According to r2SCAN meta-GGA, La3Ge2Si2 (No. 12) has a shear modulus of 43.8 GPa and a modulus of elasticity in tension of 109 GPa.
According to r2SCAN+rVV10, Nb3MoRu (Cmcm) has a shear modulus of 100.8 GPa and a modulus of elasticity in tension of 264 GPa.
According to r2SCAN+rVV10, Ca3SbP (No. 221) has a shear modulus of 31 GPa and a modulus of elasticity in tension of 76 GPa.
According to r2SCAN meta-GGA, NaBa2Al2H11 (No. 139) has a shear modulus of 12 GPa and a modulus of elasticity in tension of 31 GPa.
According to r2SCAN meta-GGA, ThWB4 (No. 65) has a shear modulus of 200 GPa and a modulus of elasticity in tension of 467 GPa.
At the r2SCAN meta-GGA level, YS2 (No. 12) shows a shear modulus of 32.9 GPa and a modulus of elasticity in tension of 86 GPa.
According to r2SCAN meta-GGA, Fe3CoGa (No. 8) has a shear modulus of 79 GPa and a modulus of elasticity in tension of 204 GPa.
At the r2SCAN meta-GGA level, SrMg2Ga2N4 (No. 12) shows a shear modulus of 73 GPa and a modulus of elasticity in tension of 184 GPa.
At the r2SCAN meta-GGA level, CaAu (No. 63) shows a shear modulus of 20 GPa and a modulus of elasticity in tension of 53 GPa.
According to r2SCAN meta-GGA, Sr2CoRuO6 (No. 12) has a shear modulus of 73 GPa and a modulus of elasticity in tension of 190 GPa.
At the r2SCAN meta-GGA level, Hf2CoCuGe2 (No. 26) shows a shear modulus of 85 GPa and a modulus of elasticity in tension of 216 GPa.
At the r2SCAN+U+rVV10 level, trirutile Cr2WO6 shows a shear modulus of 113 GPa and a modulus of elasticity in tension of 292 GPa.
According to r2SCAN meta-GGA, Dy5Co19P12 (No. 189) has a shear modulus of 110 GPa and a modulus of elasticity in tension of 278 GPa.
At the r2SCAN+U level, Sr2Ru3O8 (No. 12) shows a shear modulus of 29 GPa and a modulus of elasticity in tension of 80 GPa.
According to r2SCAN meta-GGA, RbNaS (No. 129) has a shear modulus of 13 GPa and a modulus of elasticity in tension of 33 GPa.
According to r2SCAN meta-GGA, Ti6Ga2C (No. 164) has a shear modulus of 74 GPa and a modulus of elasticity in tension of 186 GPa.
According to r2SCAN meta-GGA, B1 VC has a shear modulus of 229 GPa and a modulus of elasticity in tension of 555 GPa. Experimentally, it has a shear modulus of 159 GPa and a Young's modulus of 422 GPa.
According to r2SCAN meta-GGA, spinel ZnCr2O4 has a shear modulus of 76 GPa and a modulus of elasticity in tension of 203 GPa.
At the r2SCAN meta-GGA level, Sc2Fe (No. 139) shows a shear modulus of 44 GPa and a modulus of elasticity in tension of 109 GPa.
According to r2SCAN meta-GGA, YFe8In4 (No. 139) has a shear modulus of 57 GPa and a modulus of elasticity in tension of 146 GPa.
According to r2SCAN meta-GGA, Ag2TeS3 (Cc) has a shear modulus of 12 GPa and a modulus of elasticity in tension of 31 GPa.
At the r2SCAN+U+rVV10 level, Cu2FeO4 (Imma) shows a shear modulus of 66 GPa and a modulus of elasticity in tension of 175 GPa.
At the r2SCAN meta-GGA level, RuIr (No. 187) shows a shear modulus of 176 GPa and a modulus of elasticity in tension of 455 GPa.
According to r2SCAN meta-GGA, CeRh2B2C (I4/mmm) has a shear modulus of 63 GPa and a modulus of elasticity in tension of 173 GPa.